First-principles data

Within HSE06 on r²SCAN geometries, CaO in Fm-3m (in tension along [111], other stresses relaxed) (remark: past the first instability in r2SCAN; on a coarse k-mesh that may miss the band edges) is found to have a band-gap energy at the highest point of the r2SCAN stress–strain curve of 1.20 eV.

Within DFT-PBEsol, a supported Mn_3 cluster on bare TaC(100) (non-reacted adsorption configuration) (remark: the same calculation in r2SCAN+rVV10 missed its lab check; its magnetic state differs between methods) is found to have an E_upright/heaped − E_flat of 0.85 eV.

the HBr* to Br* + H* step over Si-terminated tetragonal MoSi2(112) pre-covered by Br at 6.5 per nm² (supercell area of 1.24 nm²) was studied in rev-vdW-DF2 (remark: this method missed its lab check on clean surfaces' barriers; the layer has a lower arrangement that the search missed; the surface itself rearranges), where its transition-state energy referenced to the vapour-phase reactant equals 0.13 eV and its TS energy shift, covered minus clean surface, gas-referenced equals 0.39 eV.

Within r²SCAN+rVV10, the band of the Ir-C stretch of CH3 bonded to Ir (one mode per cell) at the reacting site after the step GaMe3 → GaMe2* + Me* on bare Ir(111) (1.0 nm² cell) (remark: not checked against measurements; the product may have lower forms) is found to have an IR intensity per cell from the dynamic dipole normal to the surface of 0.0 km/mol.

Randomly distributed Al vacancies in Cu2Al3 in P-3m1, no. 164 (6.0 defects per 100 lattice sites, i.e. 10% of the Al sublattice, static lattice, directionally averaged) was studied in PBEsol + Kubo-Greenwood (remark: over 15% unsure, as the sampled cells differ), where its ρ_res equals 33.8 μΩ-cm and its residual resistivity per unit defect concentration equals 5.6 μΩ cm per % of sites.

the reaction RuCp2* → Ru(Cp)* + (Cp)* on Ru(10-15) precovered with 8.9 NH per nm² (supercell area of 1.69 nm²) was studied in RPBE//rev-vdW-DF2 (remark: the reactant is unbound in this method, so this means little), where its intrinsic activation energy of the surface step, from the adsorbed reactant equals 3.57 eV.

Within DFT-HSE06, Ca on Ga's site next to a vacancy of Ga in beta-Ga2O3 in C2/m (on the Ga site with 4 O neighbours at a mean 1.84 Å and the Ga site with 6 O neighbours at a mean 2.00 Å, net spin 1 μB at charge -1 and 0 μB at charge -2) (remark: one charge is never the lowest (negative U); such values missed their lab check) is found to have a reorganization energy in charge state -1, from the optimized geometry of charge state -2 of 1.59 eV, a Huang-Rhys parameter for charge state -1, from the relaxed geometry of charge state -2 of 47, a ħΩ (charge -1, -1/-2 configuration coordinate) of 30 meV, a reorganization energy in charge state -2, from the optimized geometry of charge state -1 of 1.69 eV, a Huang-Rhys parameter for charge state -2, from the relaxed geometry of charge state -1 of 52 and a ħΩ (charge -2, -1/-2 configuration coordinate) of 29 meV.

An In atom (bonded to 5 O; 3.93 Å from the defect) at an O vacancy holding one H (charge -1; as H on metal; the missing O was bonded to 2 In and 1 Ga; nearest metals Ga at 1.8 Å, In at 2.0 Å, In at 2.4 Å, In at 3.4 Å and In at 3.5 Å) in amorphous In-Ga oxide (In:Ga = 2:1) was studied in HSE06 on r²SCAN geometries (remark: such values missed their lab check, which had only other elements; a learned potential made the glass; it may ionize in a larger cell; metals trap two of the electrons, and in HSE06 such forms are almost never as stable as charge +1; includes a lasting rearrangement of the glass; the sign means little, as η is near 1), where its nuclear quadrupole interaction constant C_Q(¹¹⁵In) equals -110 MHz.

A Ga atom (neighbours O at 1.80, 1.82, 1.90 and 1.99 Å; nearest metal Ga at 2.97 Å; 2.1 Å from the defect) at an O vacancy (charge +2; the missing O was bonded to 1 In and 2 Ga; nearest metals Ga at 2.1 Å, Ga at 2.2 Å, In at 2.9 Å, In at 3.3 Å and Ga at 3.4 Å) in amorphous InGaO_x (In/Ga = 1/2) was studied in LAK ΔSCF on r²SCAN geometries (remark: not checked against measurements; a learned potential made the glass; without the cell's charged background, about 0.2 eV higher per unit of positive charge), where its gallium 2p core-level binding energy minus its mean value in the film without defects equals 0.35 eV.

one additional S atom incorporated in an amorphous Ta4N5 matrix (in one cell, at the highest saddle of the easiest endless path, with nearby atoms N 1.96, Ta 2.40, Ta 2.46, Ta 2.47, Ta 2.76 Å away, without zero-point energy) was studied in PBEsol on rescaled r²SCAN geometries (remark: not checked against measurements; a most stable site has a host atom moved to another place, and a lower one may have been missed; for H in metallic glasses such barriers are mostly above the measured ones; a learned potential made the glass), where its Ea,diff equals 3.16 eV.

A surface O atom (bonded to H and Zn, and to In of the adsorbate; 0.6 Å above the adsorbate-free surface's top heavy atom) beside the adsorbed product of the step O-H* + InCp → O-In* + CpH on hydroxyl-terminated wurtzite ZnO(0001) with bridging OH at a surface density of 5.6 nm⁻² (surface concentration Γ = 0.92 nm⁻²) was studied in r²SCAN ΔSCF on r²SCAN+rVV10 geometries (remark: its lab check passed, but had no case like this; the slab has an unscreened polarization field; the slab's own field lowers the top's lines by roughly 0.2 eV against the substrate's; the product may have lower forms), where its O 1s core-level binding energy (CLBE, from the surface's pre-adsorption vacuum level, aligned to one measured peak) equals 534.49 eV, its XPS chemical shift of O 1s from the substrate component equals 1.22 eV and its initial-state O 1s chemical shift referenced to the substrate signal equals 0.33 eV.

O vacancy with added H near the amorphous ZrO2/amorphous Al2O3 interface (d_int = 0.6 Å (in a-ZrO2, from interface #1)) was studied in DFT-r2SCAN (remark: one site in one model; a metastable level in HSE06; the passivant doesn't stay bonded at the defect; a nearby site is lower; a lower state of another sort isn't counted; includes a wider rearrangement of the stack; its depth differs with its charge; the same calculation in HSE06 missed its lab check), where its defect level (+2/+1) above EV of a-ZrO2 equals 1.16 eV.